- MgPtP [F-43m]: r²SCAN, for the best-conducting or the mean polarisation (remark: above a zero of ε1 at 2.21 eV that is too damped to count) energy of the lowest plasmon for the best-conducting or the mean polarisation 18.21 eV
- Sr4Cu3Ga [P-6m2, hexagonal], wavelength: 555, thickness: 10: PBEsol, for the best-conducting or the mean polarisation energy of the lowest plasmon for the best-conducting or the mean polarisation 7.39 eV
- Zr2Al4C5 [R-3m]: r²SCAN+rVV10, for the best-conducting or the mean polarisation energy of the lowest plasmon for the best-conducting or the mean polarisation 19.94 eV
- Nb3V4Pd [Im-3m, cubic], wavelength: 633, thickness: 10: r²SCAN, for the best-conducting or the mean polarisation energy of the lowest plasmon for the best-conducting or the mean polarisation 11.27 eV